DFT results

When an interstitial Ag atom (Ag_i) in In4AsP3 in P-43m (an ordered alloy) is calculated with HSE06, the distance from the Ag atom to its nearest neighbour, P (charge +1) is 2.61 Å.
When an O atom (neighbours Ga at 1.88 Å (which has 4 O), Ga at 1.91 Å (5 O), In at 2.16 Å (5 O)) in a-InGaO (In:Ga = 1:1) (defect-free, quenched sample 5, 1 eV broadening, energy scale calibrated to ZnO's measured peak) is calculated with LAK with a full core hole on r2SCAN geometries (remark: not checked against measurements; a learned potential made the glass), the peak cross-section of the O K-edge absorption (1st of 4 peaks) is 1.15 Mb, the peak cross-section of the O K-edge absorption (2nd of 4 peaks) is 0.60 Mb, the peak cross-section of the O K-edge absorption (3rd of 4 peaks) is 0.58 Mb and the peak cross-section of the O K-edge absorption (4th of 4 peaks) is 0.55 Mb.
We ran r2SCAN+rVV10 on the reaction O-H* + Si2Cl6 → O-Si(SiCl3)Cl2* + HCl (first ligand exchange; SiCl3 = trichlorosilyl) on dried amorphous SiO2, with strained, exposed Si and 1.4 free OH per nm² (1.45 nm² cell) (remark: not checked against measurements; includes a rearrangement after desorption; one patch of a glass that a learned potential made) and found that its desorption energy of the gaseous product is -0.22 eV.
When a defect pair of B on a lattice site and O on a lattice site (B_C–O_C) in cubic diamond (C) (charge -2, spin 1/2, about C1 symmetry, nucleus: C with 4 C at 1.47 to 1.55 Å, 1.47 Å from the atom with the most spin, the higher in isotropic coupling's size of 2 such) is calculated with HSE06, the principal ¹³C hyperfine value (smallest in size) is -25.1 MHz, the principal ¹³C hyperfine value (middle in size) is -28.0 MHz, the principal ¹³C hyperfine value (largest in size) is -28.5 MHz and the core-polarization part of the isotropic ¹³C hyperfine coupling is 3.50 MHz.